DFT results

diamond cubic Si (space group Fd-3m), Sb on Si's site next to interstitial F, in its lowest form at each charge by r²SCAN (remark: the pair may not be bound) => lowest principal value of the elastic dipole tensor for q = +2, E_F = E_VBM (positive = expansive) 11.5 eV, intermediate principal value of the force dipole tensor (elastic dipole, positive for dilation of the crystal) in the +2 charge state, E_F at the valence band top 11.6 eV, most positive principal value of the elastic dipole tensor for charge state +2, Fermi level pinned at the VBM (positive for an expansive defect) 23.8 eV
amorphous multicomponent oxide with In, Ga and Zn cations in a mole ratio of 10:1:1, O atom (bonded to 4 In; 3.14 Å from the defect) at an O vacancy (charge +2; the missing O was bonded to 4 In; nearest metals In at 2.3 Å, In at 2.4 Å, In at 2.4 Å, In at 2.8 Å and In at 3.4 Å) by r²SCAN (remark: not checked against measurements; a learned potential made the glass; without the cell's charged background, about 0.2 eV higher per unit of positive charge; with the core hole its sign may differ) => initial-state O 1s binding energy relative to the average for oxygen in the defect-free film 0.51 eV, O 1s BE shift (initial state only, same atom, defective minus pristine) 0.11 eV
yttrium–tin neutral-atom pair in isolation, lowest electronic state found, spin-unrestricted by scalar-relativistic r2SCAN => excess of α over β electrons at an interatomic distance of 0.7 Å 3, excess of α over β electrons at an interatomic distance of 0.8 Å 1, excess of α over β electrons at an interatomic distance of 0.9 Å 1, excess of α over β electrons at an interatomic distance of 1 Å 1, excess of α over β electrons at an interatomic distance of 1.1 Å 1, excess of α over β electrons at an interatomic distance of 1.2 Å 1
clean W(110), reaction RuO4 → RuO3* + O* (dissociative adsorption), 1.13 nm² cell by r2SCAN+rVV10 (remark: this method missed its lab check on barriers; a higher saddle may lie on the way; a lower path may exist; a structure isn't fully relaxed; other bonds change too; the path was followed in a higher electronic state; the saddle covers only a later part of the step) => E_act, measured from the start of the reaction coordinate 3.88 eV, E_TS − E(separated reactants) -8.66 eV, energy barrier of the reverse step 0.99 eV
clean Mo(110), bis(tert-butylimido)bis(dimethylamido)molybdenum adsorbed on a full inhibitor layer of pyridine (bound by pyridine → C5H4N* + ½ H2; 4.6 per nm²), less one molecule per cell,, 1.54 nm² cell by transition-state theory on optB88-vdW//r2SCAN+rVV10 (remark: not checked against measurements; its electronic state is in doubt; with estimated vibrations) => Arrhenius activation energy of molecular desorption at 250 °C 1.04 eV, log10 of the molecular desorption rate constant in s⁻¹ at 150 °C 7.3, log10 of the molecular desorption rate constant in s⁻¹ at 250 °C 9.7, log10 of the molecular desorption rate constant in s⁻¹ at 350 °C 11.3
indium–antimony neutral-atom pair in isolation, lowest electronic state found, relative to the separate atoms by scalar-relativistic Hartree-Fock (remark: not checked against measurements) => interaction energy ΔE_int at 0.8 Å 719.4 eV, interaction energy ΔE_int at 0.9 Å 462.3 eV, interaction energy ΔE_int at 1 Å 296.2 eV, interaction energy ΔE_int at 1.1 Å 188.5 eV, interaction energy ΔE_int at 1.2 Å 121.0 eV, interaction energy ΔE_int at 1.3 Å 78.75 eV
fluorinated monoclinic HfO2(-111), with 18.3 F per nm², ligand transfer F* + Hhfac → hfac* + HF, which hands hfac to a top Hf atom (originally bonded to 5 F and 3 O), 1.31 nm² cell by r2SCAN+rVV10 (remark: this method missed its lab check on barriers; includes a rearrangement after desorption; the barrier may be largely the molecule's release from another site; the starting site has a lower form; the surface is metastable, as it has a lower form) => overall barrier including desorption (largest rise from any state to a later one) 1.24 eV
gaseous Sn(NHMe)(NEtMe), name: (ethylmethylamido)(methylamido)tin by B2GP-PLYP-D3(BJ)//ωB97X-D3(BJ) (remark: not checked against measurements) => VIE 7.62 eV, adiabatic ionization potential 7.15 eV, EA_ad 0.21 eV, negative-ion vertical detachment energy 0.60 eV
amorphous multicomponent oxide with In, Ga and Zn cations in a mole ratio of 1:3:2, O atom (bonded to 1 In, 1 Ga and 1 Zn; 2.94 Å from the defect) at an O vacancy holding one H (charge -1; as H on metal; the missing O was bonded to 3 Ga; nearest metals Ga at 1.4 Å, In at 2.1 Å, Zn at 2.4 Å, Ga at 3.3 Å and Ga at 3.4 Å) by r²SCAN (remark: such values missed their lab check; a learned potential made the glass; metals trap two of the electrons, and in HSE06 such forms are almost never as stable as charge +1) => ¹⁷O quadrupolar coupling constant C_Q 5.12 MHz, EFG asymmetry parameter η 0.28
Ru_3/hydroxylated α-Al₂O₃(0001) with 15.3 μ-OH per nm², lowest form found, unreacted with the surface by rev-vdW-DF2 (remark: the same calculation in r2SCAN+rVV10 missed its lab check; rests on an intact structure that is metastable against reacting with the surface) => energy released per atom when isolated adatoms aggregate into the cluster (positive if exothermic) 2.31 eV, energy cost of splitting off one atom as an isolated adatom 3.11 eV
a (101) superlattice of rutile TiO2 and SiO2, 2 and 1 cation planes in turn, stress-free, space group P21/c, the ideal rutile cell's axes, single domain at 0 K and fixed strain by LDA (remark: the same calculation in r2SCAN+rVV10 missed its lab check; undoped rutile TiO2 comes out much too soft) => lowest principal static dielectric constant 30.4, intermediate principal static dielectric constant 35.5, static dielectric constant κ along the highest-permittivity principal axis 44.4
amorphous SiO₂ with 4.1 OH per 100 Å² of surface, reaction O-H* + Ru(EtCp)2 → O-Ru(EtCp)* + EtCpH (Ru(EtCp)2 = bis(ethylcyclopentadienyl)ruthenium) at a full inhibitor layer of methanesulfonic acid (bound by MeSO3H + OH* → CH3SO3* + H2O; 3.4 per nm²), 1.45 nm² cell by ωB97M-V//r2SCAN+rVV10 (remark: not checked against measurements; one patch of a glass that a learned potential made; the slab has a lower form) => reaction energy to the fully separated products, referenced to the separated reactants 1.55 eV
hydrogenated amorphous silicon carbide (SiC:H) with 42% H (modelled as Si40C44H60), reaction Si-CH3 + H2 → Si-H + CH4 of one molecule with one Si-CH3 bond, at one 1.88 Å bond picked for a low transition state and for a low product, with the attacked Si bonded to 2 C and 2 Si, and the leaving C to 3 H and 1 Si at angles of 108°, 109° and 114° to the bond by r2SCAN on r2SCAN+rVV10 geometries (remark: barely checked against measurements; the glass is a bond-switching model; other bonds change too; probably about 0.2 eV too low, to judge by coupled cluster on molecules) => energy of the activated complex relative to the free gas and the bare glass 2.68 eV, E_a (from the molecule's lowest state next to the bond) 2.06 eV
a-Ga-Zn-O (cation ratio Ga:Zn = 1:1), Ga atom (bonded to 4 O; 3.69 Å from the defect) at an O vacancy holding two H (charge 0; as two H on metals; the missing O was bonded to 2 Ga and 1 Zn; nearest metals Ga at 1.8 Å, Zn at 1.9 Å, Ga at 2.2 Å, Zn at 3.2 Å and Ga at 3.2 Å) by LAK on r2SCAN geometries (remark: such values missed their lab check; a learned potential made the glass) => ⁷¹Ga quadrupolar coupling constant C_Q -11.5 MHz
atomistic model 3 of SiO₂ on the (001) surface of silicon, Si atom (bonded to 3 Si at 2.35 to 2.39 Å; 3.7 Å from the defect's centre; 8.9 Å into the Si from the interface) at a Si vacancy (charge -2; 8.8 Å into the Si from the interface) in a stack by r2SCAN ΔSCF on HSE06 geometries (remark: atoms' shifts narrowly missed their lab check; one small model of the interface; the carrier is trapped on other atoms nearby; the frozen core made Si's shifts 12% too large in test molecules; not converged with the cell's size) => E_B(Si 2p, with defect) − E_B(Si 2p, same atom without defect) -1.35 eV
exchange equilibrium [SiF₅(OH)]^2- + HF <=> [SiF₆]^2- + H₂O in aqueous medium by ωB97M-V/SMD//B3LYP-D4 with 12 explicit outer waters plus a DLPNO-CCSD(T) correction found without them (remark: not checked against measurements, and ωB97M-V/SMD's mean absolute error on binding constants is 1.8 log units) => log K value for the reaction at 25 °C 4.9
P21/c ZrO₂ with 3.12% of the cations replaced by Ba, charge-balanced by O vacancies at 1.56% site concentration, clamped to the polar phase's (111) plane at +1% biaxial strain, in its own lowest orientation, one quasi-random Zr31BaO63 cell by r²SCAN (remark: not checked against measurements) => mean static k value at fixed strain 21.9, static ε^S_33 in the film frame, long axis at ~55° and twofold axis at ~55° to the film normal, normal within the obtuse monoclinic angle 23.7, mean optical dielectric constant 5.00, lowest principal static κ at fixed strain 19.1, intermediate principal static dielectric constant at constant strain 22.7, greatest principal value of the static relative permittivity tensor at zero strain change 23.9
gas-phase EI fragmentation pathway SiCl(OH)₃ + e⁻ → [SiCl(OH)₂]⁺ + OH + 2e⁻ by CCSD(T)//ωB97X-D3(BJ) (remark: not checked against measurements) => thermodynamic threshold (T = 0 K) 12.94 eV
aqueous cleavage of the Si-O bond of Si(OH)2F-OSi(OH)3 (a cluster model of SiO2) by water (helped by acetic acid), 3 further explicit waters, etchant at 1 mol/L, associative path by ωB97M-V/SMD//B3LYP-D4 (remark: this method missed its lab check) => gas-phase electronic energy component of the Gibbs free energy of activation at 25 °C 104.5 kJ mol⁻¹, implicit solvation term in ΔG‡ (25 °C) -33.3 kJ mol⁻¹, contribution of the zero-point energy change to the free energy of activation at 25 °C -16.1 kJ mol⁻¹, thermal contribution to the activation enthalpy (excluding zero-point energy) at 25 °C -0.2 kJ mol⁻¹, −TΔS contribution to ΔG‡ at 25 °C 0.4 kJ mol⁻¹
N_O in low-density a-InGaZnO₄ (5.53 g/cm³), at an O site originally bonded to In at 2.13 Å, In at 2.16 Å, In at 2.22 Å, In at 2.34 Å, Fermi level at the conduction band minimum, against ½N2 and ½O2 by HISS (remark: a learned potential made the glass; not checked against measurements, and a related check on crystals missed; one site in one model) => energy required to form the defect in charge state +1 6.37 eV, energy required to form the defect in charge state -1 3.62 eV
nitrogen–lutetium neutral-atom pair in isolation, lowest electronic state found, relative to the separate atoms by scalar-relativistic CCSD(T) (remark: not checked against measurements; less sure, as one determinant describes the pair poorly) => interaction energy ΔE_int at 1 Å 40.88 eV, interaction energy ΔE_int at 1.1 Å 22.85 eV, interaction energy ΔE_int at 1.2 Å 12.33 eV, interaction energy ΔE_int at 1.4 Å 1.846 eV
an adlayer of OH on Mo/Si-terminated tetragonal MoSi2(110), 1.25 nm² cell by r2SCAN+rVV10//rev-vdW-DF2 (remark: not checked against measurements; at best metastable in rev-vdW-DF2; lies above a mixture of thinner and denser layers in rev-vdW-DF2) => E_f per adsorbate at 12.0 nm⁻² (average, referenced to H₂O(g) and H₂(g)) -0.70 eV
the aqueous cleavage of the Si-N bond of Si(NH2)2(OH)-NH2 (a cluster model of silicon nitride) by water, 3 further explicit waters, in pure water, associative path by B3LYP-D4/C-PCM (remark: this method missed its lab check; ωB97M-V's Si-N barriers are far below those from measured etch rates) => free energy difference at 25 °C between the two points that fix the ωB97M-V barrier (upper minus lower) 61.4 kJ mol⁻¹
pristine β-Si₃N₄(0001), surface Si atom (bonded to 3 N, and to Cl of the adsorbate; 0.3 Å below the adsorbate-free surface's top heavy atom; one of 3 alike) beside intact adsorbed HfCl4, coverage 0.67 per nm² by r2SCAN on r2SCAN+rVV10 geometries (remark: the surface is metastable, as it has a lower form; partly dissociated, with a bond stretched by over 18%) => ground-state Bader charge of Si 3.02 e, q_Bader(Si) with the core hole (hole charge included) 2.83 e